DFT results

transition-state theory on optB88-vdW//r2SCAN+rVV10 (no better than guessing on published processes) gives the initial uptake of bis(ethylcyclopentadienyl)ruthenium with no inhibitor on TiN(111), with a full layer of O in the places of the next N, and H on one O in three versus methylated amorphous SiO2 (a model of SiOCH), with 2.8 Si-CH3 and 1.4 OH per nm² (precursor at 10 Pa) (remark: r2SCAN+rVV10 missed its lab check on sticking probabilities; first steps on ideal surfaces, not a film's selectivity; one patch of a glass that a learned potential made; the slab may have a lower form; this approach missed its lab check on selectivity; uptake on SiOCH may be too high; uptake on oxidised TiN is rough) a log10 of the uptake rate on oxidised TiN over that on SiOCH at 250 °C of 3.9 and a log10 of the uptake rate on oxidised TiN over that on SiOCH at 350 °C of 2.5.